{"formula": "2H-WS2", "sg": "P63/mmc", "case": "N on S's site next to Ta on W's site, 2H polytype, at the measured lattice, charge 0, Cs symmetry, local vibrational mode: the 3rd highest of 4", "xc": "r2SCAN meta-GGA", "isotope shift of the harmonic wavenumber (¹⁵N in place of ¹⁴N at the defect's N) [cm-1]": -19.0}
{"formula": "cleavage of the Si–N bond of the silicon nitride cluster model Si(NH₂)₂(OH)-NHSiH₃ by HF in aqueous solution", "case": "6 extra explicit H2O, [etchant] = 1 M, associative alternative to the lowest pathway found", "xc": "ωB97M-V/SMD//B3LYP-D4", "remark": "this method missed its lab check; rough, as a constrained structure stands in for a saddle; ωB97M-V's Si-N barriers are far below those from measured etch rates", "Gibbs energy barrier at 25 °C (largest rise from the reactants or any minimum reached first) [kJ/mol]": 52.0}
{"formula": "gaseous Te(NH2)(NHtBu)", "case": "name: amido(tert-butylamido)tellurium", "xc": "PBE0-D3(BJ)//ωB97X-D3(BJ)", "remark": "not checked against measurements", "vertical ionization energy [eV]": 7.90, "adiabatic electron affinity [eV]": 0.33, "anion vertical detachment energy [eV]": 1.57}
{"formula": "wurtzite CdSe (P63mc) with an Br-for-Se substitution level of 2.78%, 4.9×10²⁰ per cm³", "case": "periodically repeated neutral impurity, at the pure host's r2SCAN+rVV10 lattice constants, SOC not included", "xc": "TASK on r2SCAN geometries", "remark": "not checked against measurements", "band velocity relative to the undoped band's (corrected for the array's band folding, at the Fermi surface)": 0.99, "spectral weight kept by the unfolded band (at the Fermi surface) [%]": 98, "share of the band on Br (at the Fermi surface) [%]": 1.1, "share of the band on the replaced atom before doping (at the Fermi surface) [%]": 1.3}
{"formula": "rutile-phase TiO₂ containing 1 Er and 1 Ta in place of Ti atoms per 16 formula units", "case": "lowest-energy configuration found, relaxed at zero stress, space group Cm, ideal rutile axes a ≤ b, single domain, clamped, 0 K", "xc": "DFT (PBEsol)", "remark": "the same calculation in r2SCAN+rVV10 missed its lab check; the rutile cell can't hold a distortion that may lower it; functionals disagree on how polar it is; undoped rutile TiO2 comes out much too soft", "mean static permittivity": 263, "static permittivity along a": 290, "static permittivity along b": 290, "static permittivity along c": 209}
{"formula": "α-cristobalite SiO2(101) with 4.9 single silanols per nm²", "case": "band of the Hf-O stretch of OH bonded to two Hf (mixed with the skeletal bend at Hf bonded to three Cl and two O; one mode per cell) at the reacting site after the step Hf-O-H* + HfCl4 → Hf-O-HfCl3* + HCl (earlier: HfCl4 binds at O-H and loses Cl as HCl, then H2O replaces the grafted group's Cl with OH, releasing HCl (three times)), 1.6 nm² cell", "xc": "DFT (PBEsol)", "remark": "the product may have lower forms", "mean length of the stretching bonds [Å]": 2.088}
{"formula": "bare CoSi2(111), ending in a Si-Co-Si trilayer", "case": "ordered monolayer of the carboxylic acid C13H26O2 (R-COOH → RCOO* + ½ H2, R = dodecyl), surface density 4.1 molecules per nm², 2 in each cell", "xc": "rev-vdW-DF2", "remark": "this kind of calculation missed its lab check; such tilts were far too large", "mean tilt of the tails from the surface normal [degrees]": 40}
{"formula": "beryllium-doped GaAlAs₂ (P-4m2) containing 6.8×10²⁰ cm⁻³ of substitutional Be_Al (6.25% of that sublattice)", "case": "non-SOC calculation, ordered alloy host at its undoped r2SCAN lattice constants, periodic neutral impurity array", "xc": "LAK on r2SCAN geometries", "remark": "not checked against measurements", "Fermi level below the valence band edge (undoped host with as many holes in jellium) [eV]": 0.185}
{"formula": "Mo at the grain boundary of a Σ7 (321)[-111] symmetric tilt bicrystal of fcc Ir", "case": "solute in place of Ir, solute density per area 1.21 nm⁻²", "xc": "r2SCAN + Landauer transport", "remark": "this method missed its lab check on pure metals' clean boundaries; the solute hardly binds there; the solute's site lies off the boundary plane; may not be converged", "specific resistance added to the clean boundary's [fΩ m²]": 0.067, "specific resistance [fΩ m²]": 0.822, "mean electron reflection probability [%]": 62.2, "Landauer conductance per area [×10¹⁵ S/m²]": 0.7569}
{"formula": "cation-anion co-doped m-HfO₂ (P21/c), Al on 3.12% of cation sites, H on 1.56% of anion sites", "case": "zero pressure, one Hf₃₁AlO₆₃H SQS", "xc": "r2SCAN+rVV10", "mean Born effective charge of Al [e]": 3.37, "mean Born effective charge of Hf [e]": 5.11, "mean Born effective charge of O [e]": -2.55, "mean Born effective charge of H [e]": -0.89}
{"formula": "amorphous Ga-Zn oxide (Ga:Zn = 5:1)", "case": "O atom (neighbours Ga at 1.80 Å (which has 3 O), Ga at 1.91 Å (5 O), Ga at 1.95 Å (5 O); 3.27 Å from the defect) at an O vacancy holding one H (charge 0; as H on metal; the missing O was bonded to 2 Ga and 1 Zn; nearest metals Ga at 1.6 Å, Ga at 1.9 Å, Zn at 2.3 Å, Ga at 3.0 Å and Ga at 3.3 Å)", "xc": "HSE06 on r2SCAN geometries", "remark": "a learned potential made the glass; this form is never the stable one in HSE06", "net s spin on the atom (in its PAW sphere) [electrons]": 0.005, "net p spin on the atom (in its PAW sphere) [electrons]": 0.047}
{"formula": "a-ZnSnO₃", "case": "reaction Sn-O + H2 → Sn-H + H-O of one molecule with one Sn-O bond, single 1.96 Å bond chosen for low ETS, 5 O around the attacked Sn, 2 Zn and 1 Sn around the leaving O, whose other bonds make 104° and 124° with this one", "xc": "PBE0-D3(BJ) on r2SCAN+rVV10 geometries", "remark": "a learned potential made the glass; reducing the cations instead may be far more favourable; the attacked bond doesn't fully break; a higher saddle may lie on the way", "theoretical gap of the cell at Γ (at the transition state) [eV]": 2.54}